Sc<sub>2</sub>Zn<sub>3</sub>Al in No. 194 by rev-vdW-DF2 (remark: doubtful: it includes the strain energy of another functional's geometry) => energy of formation -0.40 eV per atom
BaBi<sub>4</sub>O<sub>6</sub>Cl<sub>2</sub> in No. 139, V<sub>O</sub><sup>0</sup> defect (next to 2 Bi), supercell of 26 atoms by HSE06+D3(BJ) => density of states within about 0.4 eV of the Fermi level 0.084 states/eV per atom
Zn2Al3 in P-3m1, (10-10) surface, 9.7 Å film by r2SCAN => surface energy 0.97 J/m²
Y2Sc4InN7 in C2/m, neutral Sc vacancy (site 1 of 2), 42-atom cell by BEEF-vdW (remark: doubtful: the moment doesn't fit the electron count, so bands are partly filled on this k-mesh) => net spin moment of the cell 1.137 μB, largest spin moment on one atom 0.114 μB
Cs2MoOCl5 in I4mm, (100) surface, 7.2 Å film by HSE06 => electron affinity 3.92 eV
CaPt<sub>4</sub>Al<sub>6</sub> in No. 187, Al<sub>Ca</sub><sup>0</sup> defect, 66-atom cell, chemical potentials of the pure elements by r2SCAN => defect formation energy 3.02 eV
Pt<sub>3</sub>Si in No. 62, Al<sub>Si</sub> defect, 1 of 8 replaced by r2SCAN => lattice constant a 5.600 Å, lattice constant b 7.656 Å, lattice constant c 5.543 Å, mean distance from the doped site to its 6 nearest neighbours 2.505 Å, change in volume per atom 0.086 %
ordered PtI<sub>0.5</sub>BrCl<sub>1.5</sub> in No. 9 by r2SCAN (remark: doubtful) => hole mass (harmonic mean over directions) 6.653 m_e
Nb<sub>8</sub>Ge (110) surface in No. 69, 8.3 Å thick layer by PBEsol => work function 3.90 eV
KGa<sub>3</sub> in No. 22, Hg<sub>Ga</sub> defect (6-fold site), 1 of 18 replaced by LDA => calculated gap between filled and empty levels 0.000 eV
AgCu<sub>4</sub>Zn<sub>5</sub> (101) surface in No. 123, 11.2 Å thick layer by HSE06 => calculated band gap 0.00 eV
ordered In<sub>0.4</sub>Ga<sub>0.2</sub>Al<sub>0.4</sub>As (010) surface in No. 44, 6.2 Å thick layer by LDA => electron affinity 4.93 eV